Computed values

ωB97M-V//ωB97X-D3(BJ) gives the gas-phase dissociation GeMe3(OSiH3)⁺ → GeMe2(OSiH3) + CH3⁺ (remark: not checked against measurements) a fragmentation energy at 0 K of 3.96 eV.

rev-vdW-DF2//r2SCAN+rVV10 gives the reaction [C4H9S]* + MoO2Cl2 → Cl* + [C4H9S]MoO2Cl at a full inhibitor layer of butanethiol (bound by BuSH + OH* → C4H9S* + H2O; 4.1 per nm²) on amorphous MoO3 slab with a surface OH density of 4.1 per nm², modeling the native oxide on molybdenum (1.46 nm² cell) (remark: not checked against measurements; one patch of a glass that a learned potential made) an overall reaction energy, separated reactants to separated products of 1.47 eV.

DFT-r2SCAN gives a Zn atom (bonded to 4 O; 2.68 Å from the defect) (the higher in coupling of 2 such) at interstitial H (charge +1; as a hydroxyl; nearest metals Zn at 2.5 Å, Zn at 2.5 Å, Zn at 2.5 Å, Zn at 2.6 Å and Zn at 2.7 Å) in amorphous In-Zn oxide (In:Zn = 1:3) (remark: such values missed their lab check; a learned potential made the glass) a ⁶⁷Zn quadrupole coupling C_Q (eQV_zz/h) of 19.9 MHz and an electric field gradient asymmetry parameter of 0.48.

ωB97M-V//ωB97X-D3(BJ) predicts that gaseous SiH(SiMe3) (name: hydrido(trimethylsilyl)silicon) (remark: not checked against measurements) has an ionization energy (adiabatic) of 7.41 eV.

PBE0-D3(BJ)//ωB97X-D3(BJ) gives the gas-phase ion-pair formation e⁻ + GeBr4 → GeBr3⁺ + Br⁻ + e⁻ (remark: not checked against measurements) a thermochemical onset at 0 K of 7.90 eV.

r2SCAN+rVV10//rev-vdW-DF2 predicts that the elementary step Ta(HCl)(NH2)Cl(ad) → Ta(NH2)Cl(ad) + HCl(ad) on ε-TaN(10-11) terminated by N atoms (remark: the same calculation in rev-vdW-DF2 missed its lab check; a reactant or product has no intact minimum; further bonds break past the saddle) has an activation barrier relative to the adsorbed reactant of 0.60 eV.

PBE0-D3(BJ)//ωB97X-D3(BJ) predicts that the gas-phase dissociation PMe2(NEt2) → PMe(NEt2) + CH3 (remark: not checked against measurements) has a bond dissociation energy at 0 K of 2.84 eV.

DFT-PBEsol predicts that a contact between two (110) faces of WSi2 in the C11b structure separated by 7.1 chlorine atoms per square nanometre (listed from the bottom up, close-packed rows parallel) (remark: the same calculation in r2SCAN missed its lab check; an idealized interface) has a work of separation at the weakest cut of 0.49 J/m2.

ωB97M(2)//PBE0-D3(BJ) gives the gas-phase reaction In(acnac) → In + acnac (acnac: 4-methylamino-3-penten-2-onato) (remark: not checked against measurements; spin-orbit coupling is treated only roughly) a bond dissociation energy at 298 K (as an enthalpy) of 352.9 kJ/mol.

RPBE//r2SCAN+rVV10 gives the etch step (*Si)2(*SiI)SiI + HI(g) → (*Si)2SiI2 + *SiHI (HI breaking the Si-Si dimer bond) on Si(100)-(2×1), with one I on each dimer atom (1.18 nm² cell) (remark: r2SCAN+rVV10 missed its lab check on barriers; a lower path may exist; includes the strain of a crowded layer) an activation energy from the adsorbed state of 2.79 eV, an apparent activation barrier relative to the separated reactants of 2.83 eV, an E_a,rev (from an intermediate) of 1.31 eV and an overall energy barrier (largest energy rise from any state to any later state) of 2.83 eV.

transition-state theory on r2SCAN+rVV10 gives HfCl4 adsorbed on a full inhibitor layer of (dimethylamino)trimethylsilane (bound by SiMe3(NMe2) + H* → SiC3H9* + C2H7N; 2.5 per nm²), less one molecule per cell, on non-crystalline RuO2 skin on Ru(0001) carrying 3.8 OH groups per nm² (native oxide of ruthenium, modelled) (1.57 nm² cell, gas at 10 Pa) (remark: not checked against measurements; one patch of a glass that a learned potential made; with estimated vibrations) a common logarithm of the fraction of sites occupied by the intact molecule at equilibrium at 250 °C, disregarding reactions of 0.0.

DFT-PBEsol predicts that anatase TiO2 with 1 Sc for Ti and 1 V for Ti in 8 formula units (lowest arrangement found, stress-free, space group P-42m, the ideal anatase cell's axes a ≤ b, single domain at 0 K and fixed strain) (remark: the same calculation in r2SCAN+rVV10 missed its lab check) has an avg. static dielectric constant κ of 52.3, an ε_a(0) of 62.2, a zero-frequency dielectric constant for E ∥ b of 62.2 and an ε_c(0) of 32.7.

HISS gives an O vacancy near the interface of amorphous Al2O3 on β-Ga2O3(-201) (1.1 Å into the amorphous Al2O3 from interface 1) (remark: one site in one model; a metastable level in HSE06; a lower structure may be missing; the same calculation in HSE06 missed its lab check) a (+2/+1) defect level above E_V of β-Ga2O3 of 4.53 eV.

DFT (LDA) predicts that anatase-phase TiO2 in which 1 Bi and 1 Ta replace Ti atoms in a cell of 8 formula units (lowest arrangement found, stress-free, space group P1, the ideal anatase cell's axes a ≤ b) (remark: not checked against measurements; includes local shifts around the defects) has an average polar displacement of Ti along a of 0.016 Å, a b component of the average Ti polar displacement of 0.001 Å and a site-averaged Ti polar displacement δ_c of 0.076 Å.

transition-state theory on rev-vdW-DF2//r2SCAN+rVV10 predicts that the reaction Mo(CO)6 → Mo(CO)5* + CO* at a full inhibitor layer of benzotriazole (bound by benzotriazole → C6H5N3*; 2.0 per nm²) on clean Mo(110) (1.54 nm² cell, gas at 10 Pa) (remark: not checked against measurements; a higher saddle may lie on the way; from a constrained structure, not a true saddle; the inhibitors move aside, over an unknown barrier; the product can fall back, so it assumes a further step that takes 1 s; with estimated vibrations) has a log10 of the site-normalised net rate (s⁻¹) at 150 °C, parallel reactions not considered of 4.0, a log10 of the site-normalised net rate (s⁻¹) at 250 °C, parallel reactions not considered of 0.8 and a log10 of the site-normalised net rate (s⁻¹) at 350 °C, parallel reactions not considered of -1.8.

r2SCAN-D4//ωB97X-D3(BJ) gives the SbBr2 + H⁻ channel of DEA to gaseous SbHBr2 (remark: not checked against measurements) a thermochemical onset at 0 K of 1.80 eV.

HISS gives missing oxygen atom in a low-density amorphous InGaZnO4 network of 5.24 g/cm³ (168-atom sample no. 8) (remark: a learned potential made the glass; not checked against measurements) a long-range migration enthalpy E_m from the ground-state site, q = +2 of 1.83 eV.

PBEsol + Boltzmann transport gives fcc Cu(111) under a graphene monolayer (89 Å² surface cell) (remark: the same calculation in r2SCAN missed its lab check; the layer has no moiré or disorder to scatter from) a diffuse scattering fraction 1 - p (0 for specular scattering) of 0.201 and a resistivity increase due to surface scattering times film thickness, per surface, for thick films of 2.32 μΩ cm nm.

B3LYP-D4/C-PCM with no outer waters predicts that aqueous [Sb(C6H4O2)(OH)2]⁻ (seesaw, singlet, ligand bound by 2 phenolic O; ligand, in any protonation state: catecholate) has an O–H bond length for the most positively charged H of 0.972 Å, a zero-point energy (ZPE) of 292.4 kJ/mol and a CN_Sb of 4.

ωB97M-V/SMD//B3LYP-D4 predicts that the aqueous cleavage of the Si-H bond of Si(OSiH3)3-H (a cluster model of silicon's native oxide) by water (3 further explicit waters, in pure water, associative path) (remark: this method missed its lab check) has a Δ‡G at 25 °C (greatest increase from the reactants or any preceding local minimum) of 112.4 kJ/mol and a log₁₀(k_TST/s⁻¹) per bond (pure H₂O, 25 °C) of -6.9.

LAK + Landauer transport predicts that S-for-Ti substitution at the (101) twin boundary of C54-TiSi2 (1.24 solute atoms per nm², with a the shortest axis and c the longest) (remark: the same calculation in r2SCAN missed its lab check on pure metals' clean boundaries; may not be converged) has a RA_doped − RA_clean of 0.492 fΩ m², an area-specific resistance of 1.46 fΩ m², a ⟨R⟩, average electron reflection probability of 48.5 % and a Landauer conductance per unit area of 0.3331 ×10¹⁵ S/m².

rev-vdW-DF2 gives CH2CH on the mixed aluminum/cobalt-terminated CoAl (110) surface a Bader charge on the adsorbate (net) of -0.82 e, a work function shift on adsorption at 1 adsorbate per 0.91 nm² of -0.29 eV and a highest-frequency harmonic mode of the adsorbate of 3003 cm-1.

DFT-r2SCAN predicts that a Ti_Al center in GaAl7N8 (space group Cm, #8) (an ordered alloy, on the 4b site with 4 N neighbours at a mean 1.89 Å) has a r_min(Ti–N), charge state q = +1 of 1.92 Å, a Ti off-site displacement, q = +1 of 0.03 Å, a r_min(Ti–N), charge state q = 0 of 1.96 Å, a Ti off-site displacement, q = 0 of 0.10 Å, a r_min(Ti–N), charge state q = -1 of 2.06 Å and a Ti off-site displacement, q = -1 of 0.24 Å.

DFT-HSE06 predicts that a near-interface interstitial H atom in the pseudomorphic Al0.25Ga0.75As-on-GaAs(001) stack (5.6 Å into the Al0.25Ga0.75As from interface 1, bonded to 1 As + 1 Ga at charge +1, bonded to 1 Al at charge -1, Fermi level at the VBM of GaAs, against H2 molecules) (remark: one site in one model; not checked against measurements) has an E_f (q = +1) of 0.83 eV, an E_f (q = 0) of 2.02 eV and an E_f (q = -1) of 2.19 eV.